Relaxed structures from a DFT study of the etch step (*N)SiF3 + CHF3(g) → *N(CHF2) + SiF4(g) (CHF3 breaking the last Si-N back bond; once the site has reacted with 2 HF) on β-Si3N4(0001) with 6.0 NH2 and 6.0 NH per nm²

They can include metastable forms, forms that only their symmetry keeps from distorting, and reference structures, such as a clean host or a free molecule. Many lattices were held, and may come from another functional. Learned potentials proposed many of the starting structures, and made any amorphous part.

A slab (1 C, 6 F, 46 H, 68 N and 45 Si atoms), relaxed in r2SCAN+rVV10 with the first 60 atoms held:
166
Lattice="13.1581 0 0 -6.5791 11.3953 0 0 0 27.5" pbc="T T F"
H 10.91 0.98 6
H 6.86 1.36 6
H 1.97 1.46 6
H 4.33 4.77 6
H 0.28 5.16 6
H 8.55 5.26 6
H -2.25 8.57 6
H 6.86 8.96 6
H 1.97 9.06 6
H 4.55 1.87 6.36
H -0.66 2.73 6.36
H 9.27 3 6.36
H -2.03 5.66 6.36
H 5.92 6.52 6.36
H 2.69 6.8 6.36
H 4.55 9.46 6.36
H -0.66 10.32 6.36
H -3.89 10.6 6.36
N 8.77 0 7.2
Si 10.49 0.21 7.2
Si 7.73 1.38 7.2
Si 1.52 2.21 7.2
N -0.2 2.39 7.2
N 4.61 2.43 7.2
N 8.75 2.78 7.2
N 2.19 3.8 7.2
Si 3.91 4.01 7.2
Si 1.15 5.18 7.2
Si 8.1 6.01 7.2
N -1.97 6.22 7.2
N 6.38 6.19 7.2
N 2.17 6.58 7.2
N 8.768 7.6 7.2
Si -2.67 7.81 7.2
Si 7.73 8.98 7.2
Si 1.52 9.8 7.2
N -0.2 9.99 7.2
N 4.61 10.02 7.2
N -4.41 10.38 7.2
N 4.39 0 8.65
N 10.98 1.02 8.65
N 1.97 1.37 8.65
N 6.78 1.41 8.65
Si 5.06 1.59 8.65
Si -1.15 2.42 8.65
Si 9.25 3.59 8.65
N -2.19 3.8 8.65
N 4.41 4.82 8.65
N 0.2 5.2 8.65
N 8.55 5.17 8.65
Si -1.52 5.39 8.65
Si 5.43 6.22 8.65
Si 2.67 7.38 8.65
N 4.39 7.6 8.65
N -2.17 8.62 8.65
N 1.97 8.97 8.65
N 6.78 9 8.65
Si 5.06 9.19 8.65
Si -1.15 10.02 8.65
Si -3.91 11.18 8.65
N 8.77 0.027 10.128
Si 10.493 0.214 10.106
Si 7.728 1.413 10.107
Si 1.503 2.208 10.095
N -0.218 2.424 10.085
N 4.631 2.422 10.084
N 8.756 2.808 10.101
Si 3.928 3.998 10.146
Si 1.158 5.18 10.127
Si 8.08 5.997 10.104
N -1.928 6.211 10.103
N 6.351 6.183 10.102
N 2.18 6.586 10.095
N 8.776 7.579 10.132
Si -2.658 7.791 10.103
Si 7.742 8.969 10.097
Si 1.515 9.833 10.088
N -0.207 9.983 10.086
N 4.615 10.02 10.091
N -4.375 10.34 10.074
N 2.206 3.802 10.206
N 1.969 1.286 11.42
Si 5.039 1.536 11.518
Si 2.658 7.447 11.514
N 1.981 9.023 11.538
Si -1.141 9.977 11.548
Si -3.899 11.151 11.528
N 11.009 1.011 11.556
N 6.771 1.446 11.559
Si -1.144 2.422 11.557
Si 9.247 3.609 11.565
N -2.188 3.803 11.65
N 0.253 5.196 11.624
N 8.517 5.179 11.564
Si -1.496 5.377 11.57
Si 5.416 6.24 11.567
N 4.376 7.617 11.637
N -2.151 8.583 11.554
N 6.803 9.028 11.553
Si 5.085 9.206 11.55
N -2.178 11.341 11.616
N 4.447 4.784 11.664
H 2.112 1.843 12.252
N 4.27 2.326 12.807
N -0.114 2.493 12.911
N 8.751 2.732 12.942
N -2.08 6.241 12.921
N 6.439 6.346 12.923
N 2.09 6.638 12.895
N -0.141 9.996 12.933
N 4.579 10.075 12.932
N -4.422 10.372 12.95
Si 10.489 0.252 13.027
Si 7.711 1.375 13.019
Si 8.128 6.059 13.005
Si -2.679 7.845 13.026
Si 7.729 9.006 13.028
Si 1.552 9.837 13.009
N 8.781 0.026 13.162
H 0.38 1.66 13.2
Si 4.235 3.952 13.185
Si 1.091 5.31 13.155
N -4.38 7.64 13.181
H 4.015 1.691 13.551
H 9.514 2.671 13.619
H -2.585 5.613 13.553
H 6.142 7.082 13.57
H -0.507 10.661 13.616
H -0.496 2.985 13.709
H 2.488 7.103 13.702
H 4.267 9.438 13.661
H -3.752 10.442 13.711
F 2.213 1.821 14.239
H 6.072 5.003 14.232
N 5.469 4.199 14.341
N 2.633 4.33 14.261
H -0.867 5.688 14.301
N 10.9 1.128 14.449
N 6.666 1.3 14.383
N -0.003 5.174 14.426
N 8.663 5.204 14.402
N -2.212 8.718 14.431
N 6.722 8.916 14.435
N 2.081 9.014 14.446
H 8.363 4.245 14.514
H 6.138 2.152 14.553
H 3.86 6.062 14.593
H -1.232 8.905 14.587
H 6.148 9.728 14.622
H 11.85 1.329 14.731
H 1.482 8.298 14.836
C 3.142 5.434 15.125
H 7.094 0.98 15.242
H 2.358 9.643 15.189
H 10.327 0.93 15.258
H 5.249 4.018 15.309
H 8.628 5.714 15.275
H -2.678 8.444 15.285
H 7.24 8.664 15.269
H 0.308 5.103 15.383
Si 1.945 2.895 15.454
F 2.172 6.274 15.605
F 0.505 2.159 15.692
F 3.761 4.973 16.244
F 3.162 2.344 16.337
F 1.469 4.053 16.507

A slab (1 C, 6 F, 46 H, 68 N and 45 Si atoms), relaxed in r2SCAN+rVV10 with the first 60 atoms held:
166
Lattice="13.1581 0 0 -6.5791 11.3953 0 0 0 27.5" pbc="T T F"
H 10.91 0.98 6
H 6.86 1.36 6
H 1.97 1.46 6
H 4.33 4.77 6
H 0.28 5.16 6
H 8.55 5.26 6
H -2.25 8.57 6
H 6.86 8.96 6
H 1.97 9.06 6
H 4.55 1.87 6.36
H -0.66 2.73 6.36
H 9.27 3 6.36
H -2.03 5.66 6.36
H 5.92 6.52 6.36
H 2.69 6.8 6.36
H 4.55 9.46 6.36
H -0.66 10.32 6.36
H -3.89 10.6 6.36
N 8.77 0 7.2
Si 10.49 0.21 7.2
Si 7.73 1.38 7.2
Si 1.52 2.21 7.2
N -0.2 2.39 7.2
N 4.61 2.43 7.2
N 8.75 2.78 7.2
N 2.19 3.8 7.2
Si 3.91 4.01 7.2
Si 1.15 5.18 7.2
Si 8.1 6.01 7.2
N -1.97 6.22 7.2
N 6.38 6.19 7.2
N 2.17 6.58 7.2
N 8.768 7.6 7.2
Si -2.67 7.81 7.2
Si 7.73 8.98 7.2
Si 1.52 9.8 7.2
N -0.2 9.99 7.2
N 4.61 10.02 7.2
N -4.41 10.38 7.2
N 4.39 0 8.65
N 10.98 1.02 8.65
N 1.97 1.37 8.65
N 6.78 1.41 8.65
Si 5.06 1.59 8.65
Si -1.15 2.42 8.65
Si 9.25 3.59 8.65
N -2.19 3.8 8.65
N 4.41 4.82 8.65
N 0.2 5.2 8.65
N 8.55 5.17 8.65
Si -1.52 5.39 8.65
Si 5.43 6.22 8.65
Si 2.67 7.38 8.65
N 4.39 7.6 8.65
N -2.17 8.62 8.65
N 1.97 8.97 8.65
N 6.78 9 8.65
Si 5.06 9.19 8.65
Si -1.15 10.02 8.65
Si -3.91 11.18 8.65
N 8.769 0.008 10.128
Si 10.49 0.205 10.103
Si 7.738 1.398 10.101
Si 1.498 2.208 10.098
N -0.223 2.397 10.095
N 4.628 2.421 10.09
N 8.76 2.799 10.097
Si 3.918 3.999 10.114
Si 1.158 5.186 10.123
Si 8.087 6.002 10.102
N -1.935 6.215 10.102
N 6.36 6.186 10.092
N 2.18 6.59 10.097
N -4.382 7.589 10.132
Si -2.659 7.794 10.103
Si 7.74 8.98 10.1
Si 1.509 9.814 10.097
N -0.214 9.986 10.093
N 4.617 10.016 10.092
N -4.386 10.367 10.09
N 2.197 3.799 10.186
N 2.005 1.329 11.459
Si 5.067 1.564 11.533
Si 5.42 6.227 11.55
Si 2.675 7.422 11.538
N 1.958 8.987 11.549
N 10.983 1.005 11.554
N 6.788 1.424 11.553
Si -1.163 2.408 11.566
Si 9.254 3.605 11.558
N -2.185 3.803 11.648
N 4.409 4.807 11.583
N 0.246 5.207 11.61
N 8.537 5.177 11.554
Si -1.49 5.381 11.567
N 4.391 7.614 11.639
N -2.164 8.599 11.554
N 6.802 9.037 11.556
Si 5.082 9.205 11.557
Si -1.148 9.991 11.556
Si -3.896 11.169 11.552
N -2.177 11.371 11.653
H 2.264 1.952 12.219
N 4.479 2.423 12.883
N 8.751 2.729 12.937
N -2.056 6.251 12.923
N 6.448 6.278 12.903
N 2.195 6.548 12.919
N -0.151 9.998 12.942
N 4.561 10.067 12.938
Si 10.467 0.244 13.026
Si 7.717 1.371 13.015
N -0.228 2.409 12.966
Si 8.133 6.036 13.003
Si -2.681 7.837 13.019
Si 7.723 8.985 13.026
Si 1.543 9.808 13.017
N -4.414 10.362 12.974
H 0.511 1.752 13.143
Si 4.027 4.05 13.091
Si 1.134 5.227 13.113
N 8.758 0.003 13.176
N -4.381 7.626 13.178
H 9.51 2.659 13.619
N 2.322 3.997 13.63
H -2.505 5.617 13.588
H 2.902 6.624 13.644
H 6.12 6.969 13.582
H 4.171 9.428 13.631
H -3.639 10.285 13.635
H -0.508 10.666 13.626
H 4.309 1.795 13.66
H -0.346 3.114 13.678
N 6.7 1.339 14.419
H 5.722 5.042 14.376
N 8.67 5.196 14.41
N 0.054 5.252 14.433
H -0.713 5.906 14.369
N -2.231 8.728 14.426
N 6.703 8.862 14.415
N 2.099 8.974 14.431
N 10.843 1.138 14.45
H 8.394 4.23 14.527
N 4.793 4.661 14.496
H 11.795 1.436 14.601
H 6.154 2.173 14.608
H 1.693 8.067 14.619
H -1.25 8.917 14.575
H 6.065 9.627 14.584
C 2.318 3.474 14.913
F 1.214 2.7 15.241
H 3.194 2.873 15.157
H 4.267 5.177 15.186
H 10.426 0.776 15.298
H 7.196 1.064 15.258
H 8.619 5.712 15.277
H -2.691 8.441 15.28
H 7.197 8.612 15.263
H 2.089 9.546 15.266
F 3.045 0.558 15.399
H 0.427 5.161 15.365
F 0.48 0.181 15.749
F 2.291 4.472 15.929
Si 1.909 0.082 16.363
F -4.396 9.978 16.736
F 1.977 0.933 17.671

A slab (1 C, 6 F, 46 H, 68 N and 45 Si atoms), relaxed in r2SCAN+rVV10 with the first 60 atoms held:
166
Lattice="13.1581 0 0 -6.5791 11.3953 0 0 0 27.5" pbc="T T F"
H 10.91 0.98 6
H 6.86 1.36 6
H 1.97 1.46 6
H 4.33 4.77 6
H 0.28 5.16 6
H 8.55 5.26 6
H -2.25 8.57 6
H 6.86 8.96 6
H 1.97 9.06 6
H 4.55 1.87 6.36
H -0.66 2.73 6.36
H 9.27 3 6.36
H -2.03 5.66 6.36
H 5.92 6.52 6.36
H 2.69 6.8 6.36
H 4.55 9.46 6.36
H -0.66 10.32 6.36
H -3.89 10.6 6.36
N 8.77 0 7.2
Si 10.49 0.21 7.2
Si 7.73 1.38 7.2
Si 1.52 2.21 7.2
N -0.2 2.39 7.2
N 4.61 2.43 7.2
N 8.75 2.78 7.2
N 2.19 3.8 7.2
Si 3.91 4.01 7.2
Si 1.15 5.18 7.2
Si 8.1 6.01 7.2
N -1.97 6.22 7.2
N 6.38 6.19 7.2
N 2.17 6.58 7.2
N 8.768 7.6 7.2
Si -2.67 7.81 7.2
Si 7.73 8.98 7.2
Si 1.52 9.8 7.2
N -0.2 9.99 7.2
N 4.61 10.02 7.2
N -4.41 10.38 7.2
N 4.39 0 8.65
N 10.98 1.02 8.65
N 1.97 1.37 8.65
N 6.78 1.41 8.65
Si 5.06 1.59 8.65
Si -1.15 2.42 8.65
Si 9.25 3.59 8.65
N -2.19 3.8 8.65
N 4.41 4.82 8.65
N 0.2 5.2 8.65
N 8.55 5.17 8.65
Si -1.52 5.39 8.65
Si 5.43 6.22 8.65
Si 2.67 7.38 8.65
N 4.39 7.6 8.65
N -2.17 8.62 8.65
N 1.97 8.97 8.65
N 6.78 9 8.65
Si 5.06 9.19 8.65
Si -1.15 10.02 8.65
Si -3.91 11.18 8.65
N 8.768 0.002 10.127
Si 10.487 0.2 10.099
Si 7.738 1.395 10.101
Si 1.501 2.212 10.096
N -0.222 2.401 10.09
N 4.632 2.422 10.092
N 8.759 2.797 10.096
Si 3.918 3.999 10.116
Si 1.157 5.188 10.121
Si 8.087 6.004 10.102
N -1.938 6.217 10.101
N 6.359 6.182 10.095
N 2.179 6.591 10.096
N -4.381 7.59 10.131
Si -2.659 7.798 10.105
Si 7.743 8.982 10.101
Si 1.507 9.808 10.099
N -0.215 9.984 10.094
N 4.62 10.014 10.093
N -4.381 10.368 10.093
N 2.196 3.802 10.179
N 10.979 1.006 11.548
N 2.003 1.333 11.454
Si 5.076 1.577 11.542
Si -1.174 2.411 11.543
Si 2.679 7.412 11.544
N 6.796 1.423 11.555
Si 9.247 3.606 11.557
N -2.192 3.805 11.644
N 4.4 4.807 11.586
N 0.235 5.208 11.604
N 8.539 5.181 11.555
Si -1.498 5.385 11.565
Si 5.419 6.219 11.555
N 4.396 7.611 11.646
N -2.16 8.599 11.559
N 1.96 8.978 11.551
N 6.808 9.034 11.56
Si 5.09 9.2 11.555
Si -1.147 9.996 11.561
Si -3.89 11.178 11.553
N -2.172 11.381 11.657
H 2.162 1.951 12.244
N -0.196 2.44 12.921
N 4.522 2.446 12.902
N 8.751 2.73 12.939
N -2.051 6.244 12.936
N 6.449 6.262 12.907
N 2.219 6.515 12.918
N -0.144 10 12.943
N 4.576 10.071 12.933
Si 10.475 0.241 13.02
Si 7.721 1.367 13.018
Si 8.134 6.038 13.006
Si -2.676 7.839 13.028
Si 7.731 8.998 13.032
Si 1.55 9.808 13.016
N -4.422 10.383 12.973
Si 3.981 4.049 13.089
Si 1.149 5.196 13.086
N 8.77 0.004 13.176
H 0.339 1.621 13.168
N -4.379 7.629 13.18
H 9.506 2.682 13.625
N 2.274 3.917 13.574
H -2.533 5.616 13.585
H 2.978 6.493 13.596
H 6.114 6.934 13.596
H 4.173 9.444 13.629
H -0.495 10.67 13.627
H 4.263 1.815 13.651
H -0.567 2.925 13.724
H -3.7 10.373 13.693
H -0.712 5.811 14.344
N 6.714 1.3 14.421
N 4.609 4.904 14.444
N 8.677 5.199 14.413
N -2.22 8.723 14.434
N 6.718 8.902 14.434
N 2.121 8.966 14.415
N 10.868 1.114 14.46
H 8.387 4.238 14.533
H 5.604 5.073 14.499
N 0.132 5.263 14.475
H 6.097 2.078 14.613
H 1.756 8.034 14.567
H -1.238 8.909 14.582
H 6.116 9.7 14.599
H 11.826 1.293 14.721
Si 2.026 3.214 15.084
H 4.463 7.623 15.067
H 10.343 0.8 15.267
H 7.188 1.008 15.266
H 0.594 5.546 15.332
H 8.617 5.719 15.279
H -2.671 8.421 15.288
H 7.232 8.676 15.278
H 2.088 9.506 15.271
F 3.161 2.132 15.371
F 0.707 2.413 15.431
H 4.196 4.776 15.357
C 4.394 7.609 16.153
F 2.189 4.244 16.287
F 3.252 7.032 16.562
F 5.417 6.922 16.691
F 4.429 8.857 16.653

A slab (1 C, 6 F, 46 H, 68 N and 45 Si atoms), relaxed in r2SCAN+rVV10 with the first 60 atoms held:
166
Lattice="13.1581 0 0 -6.5791 11.3953 0 0 0 27.5" pbc="T T F"
H 10.91 0.98 6
H 6.86 1.36 6
H 1.97 1.46 6
H 4.33 4.77 6
H 0.28 5.16 6
H 8.55 5.26 6
H -2.25 8.57 6
H 6.86 8.96 6
H 1.97 9.06 6
H 4.55 1.87 6.36
H -0.66 2.73 6.36
H 9.27 3 6.36
H -2.03 5.66 6.36
H 5.92 6.52 6.36
H 2.69 6.8 6.36
H 4.55 9.46 6.36
H -0.66 10.32 6.36
H -3.89 10.6 6.36
N 8.77 0 7.2
Si 10.49 0.21 7.2
Si 7.73 1.38 7.2
Si 1.52 2.21 7.2
N -0.2 2.39 7.2
N 4.61 2.43 7.2
N 8.75 2.78 7.2
N 2.19 3.8 7.2
Si 3.91 4.01 7.2
Si 1.15 5.18 7.2
Si 8.1 6.01 7.2
N -1.97 6.22 7.2
N 6.38 6.19 7.2
N 2.17 6.58 7.2
N 8.768 7.6 7.2
Si -2.67 7.81 7.2
Si 7.73 8.98 7.2
Si 1.52 9.8 7.2
N -0.2 9.99 7.2
N 4.61 10.02 7.2
N -4.41 10.38 7.2
N 4.39 0 8.65
N 10.98 1.02 8.65
N 1.97 1.37 8.65
N 6.78 1.41 8.65
Si 5.06 1.59 8.65
Si -1.15 2.42 8.65
Si 9.25 3.59 8.65
N -2.19 3.8 8.65
N 4.41 4.82 8.65
N 0.2 5.2 8.65
N 8.55 5.17 8.65
Si -1.52 5.39 8.65
Si 5.43 6.22 8.65
Si 2.67 7.38 8.65
N 4.39 7.6 8.65
N -2.17 8.62 8.65
N 1.97 8.97 8.65
N 6.78 9 8.65
Si 5.06 9.19 8.65
Si -1.15 10.02 8.65
Si -3.91 11.18 8.65
N 8.766 0.004 10.129
Si 10.485 0.201 10.1
Si 7.736 1.397 10.103
Si 1.506 2.213 10.092
N -0.22 2.4 10.095
N 4.63 2.422 10.093
N 8.764 2.796 10.099
Si 3.917 4 10.113
Si 1.159 5.187 10.117
Si 8.086 6.002 10.103
N -1.939 6.214 10.101
N 6.359 6.178 10.095
N 2.177 6.591 10.096
N -4.382 7.588 10.129
Si -2.66 7.797 10.105
Si 7.742 8.979 10.101
Si 1.505 9.809 10.1
N -0.217 9.988 10.095
N 4.618 10.015 10.093
N -4.386 10.369 10.092
N 2.197 3.801 10.169
N 2.004 1.337 11.452
Si 5.068 1.584 11.548
Si -1.167 2.404 11.547
Si 2.676 7.414 11.544
N 10.973 1.004 11.555
N 6.791 1.43 11.557
Si 9.254 3.606 11.559
N 4.393 4.808 11.581
N 0.241 5.198 11.595
N 8.544 5.178 11.554
Si -1.489 5.387 11.567
Si 5.417 6.216 11.554
N 4.392 7.607 11.636
N -2.169 8.607 11.554
N 1.958 8.981 11.553
N 6.803 9.021 11.555
Si 5.087 9.192 11.551
Si -1.153 10.001 11.56
Si -3.897 11.176 11.552
N -2.182 3.8 11.662
N -2.178 11.387 11.663
H 2.203 1.956 12.231
N 4.508 2.457 12.912
N 8.751 2.729 12.939
N -2.042 6.265 12.92
N 6.45 6.257 12.905
N 2.204 6.534 12.924
N -0.151 9.998 12.942
N 4.574 10.057 12.934
Si 10.463 0.219 13.017
Si 7.716 1.369 13.019
N -0.192 2.378 12.962
Si 8.136 6.032 13.007
Si -2.683 7.848 13.023
Si 7.721 8.984 13.031
Si 1.542 9.802 13.024
N -4.443 10.367 12.952
H 0.316 1.501 13.063
Si 3.962 4.068 13.087
Si 1.142 5.216 13.091
N 8.759 0.005 13.175
N -4.382 7.624 13.181
N 2.242 3.916 13.543
H 9.485 2.726 13.646
H -2.44 5.642 13.624
H 2.949 6.534 13.621
H 6.106 6.928 13.594
H 4.178 9.421 13.628
H -0.514 10.65 13.636
H 4.279 1.811 13.659
H -3.78 10.442 13.721
H -0.808 2.502 13.758
N 6.713 1.321 14.426
N 4.576 4.922 14.429
N 8.675 5.194 14.421
H -0.431 6.271 14.366
N -2.221 8.715 14.439
N 6.716 8.873 14.43
N 2.117 8.977 14.423
N 10.886 1.059 14.484
H 5.553 5.165 14.471
N 0.203 5.49 14.515
F 2.267 1.422 14.644
H 6.138 2.127 14.631
H 8.334 4.253 14.561
H 1.81 8.028 14.578
H -1.242 8.901 14.603
H 6.057 9.62 14.602
H 11.826 0.965 14.848
Si 1.924 2.954 14.881
H -0.368 4.724 14.855
H 10.234 0.856 15.232
H 7.169 0.988 15.265
H 4.148 4.816 15.334
H 8.615 5.734 15.275
H -2.692 8.431 15.288
H 7.202 8.617 15.28
H 2.101 9.503 15.287
F 0.484 2.936 15.549
F 2.843 3.339 16.125
H 1.327 5.933 16.455
F 3.177 6.672 16.739
C 1.919 6.495 17.184
F 1.383 7.719 17.376
F 1.983 5.882 18.373

A slab (1 C, 6 F, 46 H, 68 N and 45 Si atoms), relaxed in r2SCAN+rVV10 with the first 60 atoms held:
166
Lattice="13.1581 0 0 -6.5791 11.3953 0 0 0 27.5" pbc="T T F"
H 10.91 0.98 6
H 6.86 1.36 6
H 1.97 1.46 6
H 4.33 4.77 6
H 0.28 5.16 6
H 8.55 5.26 6
H -2.25 8.57 6
H 6.86 8.96 6
H 1.97 9.06 6
H 4.55 1.87 6.36
H -0.66 2.73 6.36
H 9.27 3 6.36
H -2.03 5.66 6.36
H 5.92 6.52 6.36
H 2.69 6.8 6.36
H 4.55 9.46 6.36
H -0.66 10.32 6.36
H -3.89 10.6 6.36
N 8.77 0 7.2
Si 10.49 0.21 7.2
Si 7.73 1.38 7.2
Si 1.52 2.21 7.2
N -0.2 2.39 7.2
N 4.61 2.43 7.2
N 8.75 2.78 7.2
N 2.19 3.8 7.2
Si 3.91 4.01 7.2
Si 1.15 5.18 7.2
Si 8.1 6.01 7.2
N -1.97 6.22 7.2
N 6.38 6.19 7.2
N 2.17 6.58 7.2
N 8.768 7.6 7.2
Si -2.67 7.81 7.2
Si 7.73 8.98 7.2
Si 1.52 9.8 7.2
N -0.2 9.99 7.2
N 4.61 10.02 7.2
N -4.41 10.38 7.2
N 4.39 0 8.65
N 10.98 1.02 8.65
N 1.97 1.37 8.65
N 6.78 1.41 8.65
Si 5.06 1.59 8.65
Si -1.15 2.42 8.65
Si 9.25 3.59 8.65
N -2.19 3.8 8.65
N 4.41 4.82 8.65
N 0.2 5.2 8.65
N 8.55 5.17 8.65
Si -1.52 5.39 8.65
Si 5.43 6.22 8.65
Si 2.67 7.38 8.65
N 4.39 7.6 8.65
N -2.17 8.62 8.65
N 1.97 8.97 8.65
N 6.78 9 8.65
Si 5.06 9.19 8.65
Si -1.15 10.02 8.65
Si -3.91 11.18 8.65
N 8.766 0.005 10.133
Si 10.486 0.202 10.101
Si 7.735 1.397 10.103
Si 1.503 2.212 10.092
N -0.222 2.403 10.096
N 4.629 2.423 10.094
N 8.763 2.795 10.098
Si 3.915 4 10.113
Si 1.157 5.188 10.122
Si 8.088 6 10.103
N -1.939 6.214 10.101
N 6.361 6.179 10.092
N 2.179 6.59 10.093
N -4.381 7.587 10.132
Si -2.659 7.796 10.104
Si 7.744 8.977 10.099
Si 1.505 9.809 10.099
N -0.217 9.989 10.096
N 4.618 10.016 10.092
N -4.38 10.363 10.088
N 2.195 3.801 10.175
N 1.995 1.324 11.444
Si 5.065 1.585 11.55
Si 2.682 7.411 11.539
N 1.958 8.977 11.55
Si 5.088 9.197 11.55
Si -3.896 11.171 11.548
N 10.98 1.004 11.556
N 6.788 1.43 11.559
Si -1.165 2.406 11.553
Si 9.255 3.602 11.559
N 4.398 4.808 11.581
N 0.237 5.204 11.605
N 8.542 5.173 11.554
Si -1.493 5.386 11.567
Si 5.42 6.218 11.55
N 4.397 7.61 11.639
N -2.168 8.605 11.555
N 6.803 9.022 11.552
Si -1.154 10 11.56
N -2.181 3.8 11.657
N -2.178 11.387 11.665
H 2.114 1.924 12.251
N 4.507 2.458 12.919
N 8.756 2.723 12.939
N -2.056 6.259 12.919
N 6.452 6.258 12.901
N 2.23 6.513 12.907
N -0.15 9.999 12.942
N 4.576 10.064 12.932
N -4.431 10.352 12.945
Si 10.466 0.229 13.021
Si 7.719 1.366 13.017
N -0.188 2.381 12.964
Si 8.137 6.025 13.008
Si -2.687 7.845 13.023
Si 7.723 8.98 13.025
Si 1.542 9.8 13.016
Si 3.964 4.073 13.087
Si 1.135 5.219 13.101
N 8.762 -0.001 13.177
H 0.204 1.469 13.178
N -4.386 7.618 13.184
H 9.502 2.694 13.634
N 2.252 3.933 13.572
H -2.461 5.627 13.61
H 2.974 6.502 13.602
H 6.119 6.933 13.589
H 4.175 9.434 13.626
H -0.505 10.66 13.633
H 4.257 1.803 13.652
H -3.763 10.418 13.709
H -0.69 2.765 13.755
N 6.715 1.314 14.425
N 4.589 4.944 14.431
N 8.666 5.186 14.419
N 0.093 5.367 14.444
H -0.637 6.062 14.379
N -2.224 8.715 14.437
N 6.711 8.891 14.43
N 2.111 8.955 14.413
N 10.856 1.081 14.48
F 2.181 1.34 14.499
H 8.363 4.231 14.547
H 5.586 5.113 14.457
H 6.121 2.112 14.608
H 1.747 8.023 14.563
H -1.242 8.896 14.588
H 6.106 9.686 14.596
H 11.807 1.17 14.805
Si 1.952 2.873 14.839
H 4.456 7.586 15.077
H 10.267 0.797 15.254
H 7.196 1.033 15.27
H 4.232 4.663 15.333
H 8.61 5.713 15.281
H -2.683 8.418 15.287
H 7.224 8.662 15.273
H 2.081 9.492 15.271
H 0.467 5.29 15.378
F 0.576 2.906 15.617
F 3.008 3.102 16.015
C 4.368 7.571 16.162
F 3.232 6.968 16.552
F 5.398 6.912 16.718
F 4.363 8.821 16.663

A slab (1 C, 2 F, 46 H, 68 N and 44 Si atoms), relaxed in r2SCAN+rVV10 with the first 60 atoms held:
161
Lattice="13.1581 0 0 -6.5791 11.3953 0 0 0 27.5" pbc="T T F"
H 10.91 0.98 6
H 6.86 1.36 6
H 1.97 1.46 6
H 4.33 4.77 6
H 0.28 5.16 6
H 8.55 5.26 6
H -2.25 8.57 6
H 6.86 8.96 6
H 1.97 9.06 6
H 4.55 1.87 6.36
H -0.66 2.73 6.36
H 9.27 3 6.36
H -2.03 5.66 6.36
H 5.92 6.52 6.36
H 2.69 6.8 6.36
H 4.55 9.46 6.36
H -0.66 10.32 6.36
H -3.89 10.6 6.36
N 8.77 0 7.2
Si 10.49 0.21 7.2
Si 7.73 1.38 7.2
Si 1.52 2.21 7.2
N -0.2 2.39 7.2
N 4.61 2.43 7.2
N 8.75 2.78 7.2
N 2.19 3.8 7.2
Si 3.91 4.01 7.2
Si 1.15 5.18 7.2
Si 8.1 6.01 7.2
N -1.97 6.22 7.2
N 6.38 6.19 7.2
N 2.17 6.58 7.2
N 8.768 7.6 7.2
Si -2.67 7.81 7.2
Si 7.73 8.98 7.2
Si 1.52 9.8 7.2
N -0.2 9.99 7.2
N 4.61 10.02 7.2
N -4.41 10.38 7.2
N 4.39 0 8.65
N 10.98 1.02 8.65
N 1.97 1.37 8.65
N 6.78 1.41 8.65
Si 5.06 1.59 8.65
Si -1.15 2.42 8.65
Si 9.25 3.59 8.65
N -2.19 3.8 8.65
N 4.41 4.82 8.65
N 0.2 5.2 8.65
N 8.55 5.17 8.65
Si -1.52 5.39 8.65
Si 5.43 6.22 8.65
Si 2.67 7.38 8.65
N 4.39 7.6 8.65
N -2.17 8.62 8.65
N 1.97 8.97 8.65
N 6.78 9 8.65
Si 5.06 9.19 8.65
Si -1.15 10.02 8.65
Si -3.91 11.18 8.65
N 8.768 0.002 10.125
Si 10.487 0.2 10.1
Si 7.74 1.395 10.099
Si 1.502 2.211 10.096
N -0.222 2.392 10.099
N 4.632 2.423 10.09
N 8.76 2.798 10.097
Si 3.919 4.001 10.116
Si 1.158 5.188 10.118
Si 8.086 6.003 10.103
N -1.94 6.215 10.1
N 6.36 6.18 10.094
N 2.18 6.59 10.096
N -4.383 7.59 10.131
Si -2.661 7.797 10.104
Si 7.74 8.981 10.103
Si 1.506 9.809 10.098
N -0.216 9.985 10.094
N 4.62 10.015 10.093
N -4.39 10.373 10.094
N 2.196 3.802 10.179
N 2.023 1.348 11.462
Si 5.081 1.576 11.536
Si 2.685 7.418 11.538
N 1.955 8.976 11.55
N 10.972 1.001 11.552
N 6.797 1.42 11.552
Si -1.178 2.4 11.559
Si 9.246 3.605 11.561
N 4.398 4.809 11.586
N 0.237 5.209 11.602
N 8.538 5.18 11.557
Si -1.5 5.384 11.565
Si 5.419 6.221 11.554
N 4.398 7.613 11.631
N -2.167 8.602 11.556
N 6.806 9.032 11.56
Si 5.088 9.202 11.556
Si -1.15 9.996 11.559
Si -3.89 11.176 11.552
N -2.19 3.802 11.651
N -2.172 11.383 11.656
H 2.372 1.979 12.179
N 4.52 2.447 12.892
N 8.748 2.727 12.94
N -2.05 6.253 12.928
N 6.443 6.262 12.91
N 2.231 6.53 12.92
N -0.152 9.992 12.943
N 4.564 10.061 12.935
Si 10.465 0.233 13.026
Si 7.72 1.362 13.015
H 0.612 1.874 12.998
N -0.274 2.355 12.992
Si 8.128 6.037 13.008
Si -2.684 7.843 13.024
Si 7.726 8.996 13.034
Si 1.541 9.8 13.018
N -4.42 10.372 12.962
Si 4 4.056 13.095
Si 1.149 5.232 13.083
N -4.384 7.628 13.184
N 2.179 11.39 13.171
H 4.259 1.82 13.643
H 9.506 2.66 13.622
H -0.319 3.185 13.568
N 2.269 3.934 13.555
H -2.508 5.622 13.591
H 2.985 6.52 13.605
H 6.093 6.924 13.604
H 4.178 9.422 13.631
H -0.504 10.66 13.629
H -3.719 10.394 13.7
N 6.708 1.305 14.419
N 8.674 5.196 14.413
N 0.095 5.256 14.437
H -0.681 5.905 14.366
N -2.223 8.718 14.436
N 6.717 8.902 14.434
N 2.109 8.971 14.425
N 10.836 1.121 14.456
H 8.393 4.231 14.528
N 4.614 4.885 14.456
H 5.599 5.093 14.517
H 11.787 1.44 14.576
H 6.114 2.103 14.603
H 1.779 8.029 14.584
H -1.24 8.899 14.587
H 6.087 9.678 14.587
C 1.974 3.262 14.733
F 2.665 2.073 14.884
H 0.926 3.042 14.903
H 10.427 0.757 15.307
H 7.201 1.034 15.261
H 4.17 4.722 15.347
H 0.529 5.281 15.35
H 8.618 5.713 15.28
H -2.684 8.423 15.286
H 7.225 8.683 15.283
H 2.076 9.518 15.274
F 2.356 3.987 15.905
